Calculated properties

With r²SCAN+rVV10, we obtain for wurtzite Al₀.₇₅Sc₀.₂₅N doped with 4.17% B on the cation sites (zero pressure, single Al₃₄Sc₁₂B₂N₄₈ SQS realization, uniform (no nucleation or domain walls) switching through the layered hexagonal structure) (remark: this method missed its lab check; real films switch at far lower fields) an intrinsic coercive field from the path's steepest slope (forward) of 17.0 MV/cm and an intrinsic coercive field from the path's steepest slope (backward) of 16.6 MV/cm.
Calculations on CCCCC* dissociation to CCCC* + C* over the Si-terminated C54-TiSi₂(111) slab with RPBE//rev-vdW-DF2 (remark: the surface itself rearranges; the barrier may be too low, as DFT didn't follow the whole path) yield an activation barrier from the adsorbed reactant of 1.51 eV.
Calculations on an O atom (neighbours Ga at 2.00 Å (which has 4 O), In at 2.05 Å (4 O), In at 2.09 Å (6 O); 2.55 Å from the defect) at interstitial H (charge -1; as H on metal; nearest metals Ga at 1.7 Å, Zn at 1.8 Å, Ga at 3.1 Å, In at 3.4 Å and In at 3.5 Å) in amorphous InGaZnO₄ with a low mass density of 4.75 g cm⁻³ with r²SCAN ΔSCF (remark: not checked against measurements; a learned potential made the glass; usually not the lowest form at this charge; without the cell's charged background, about 0.2 eV higher per unit of positive charge) yield a core-level O 1s binding-energy shift (relative to its element's mean in the defect-free film) of -0.37 eV.
Calculations on gaseous CrOCl2 (name: dichlorooxochromium) with ωB97M-V//ωB97X-D3(BJ) (remark: not checked against measurements) yield an adiabatic ionization energy of 10.71 eV, a vertical electron affinity of 2.58 eV and an adiabatic electron affinity of 3.06 eV.
With HSE06-D3(BJ)//r²SCAN+rVV10 with a ωB97M-V cluster correction, we obtain for the etch step (*O)3Si(CH3) + HF(g) + H2O(g) → (*O)2SiF(CH3) + *OH + H2O(g) (HF breaking the Si-O back bond, with H2O as the proton's relay) on non-crystalline SiO₂ carrying 4.1 Si-CH₃ moieties per nm² (scission of the 1.62 Å bond at the Si with starting bonds Si-O 1.62, 1.64, 1.67 Å and Si-C 1.85 Å, in-plane cell area 1.45 nm²) (remark: not checked against measurements; a better way to the gas may need less; may include the release of crowding strain; one patch of a glass that a learned potential made; one site of one small amorphous model) a desorption energy of the gaseous product of 0.49 eV.
Calculations on a rutile TiO₂ supercell (8 formula units) with 2 Sc and 2 Sb substituting for Ti atoms (lowest arrangement found, stress-free, space group C2/m, the ideal rutile cell's axes a ≤ b, single domain at 0 K and fixed strain) with DFT-LDA (remark: the same calculation in r2SCAN+rVV10 missed its lab check; undoped rutile TiO2 comes out much too soft) yield a permittivity between fields of ±1 MV/cm (along b) of 45.7, a polarization induced by 1 MV/cm (along b) of 3.96 μC/cm² and an energy density stored at 1 MV/cm (along b) of 1.98 J/cm³.
With RPBE, we obtain for a palladium adatom on copper (111) (remark: the same calculation in r2SCAN+rVV10 missed its lab check on metal adatoms) an adsorption energy from the free atom (negative if bound) of -2.519 eV.
Calculations on the gas-phase reaction Hf(OMe)4(py) → Hf(OMe)4 + pyridine (py: pyridine) with PBE0-D3(BJ) (remark: not checked against measurements) yield a bond dissociation enthalpy at 298 K of 61.1 kJ/mol and a reaction entropy at 298 K and 1 bar of 164 J/(mol K).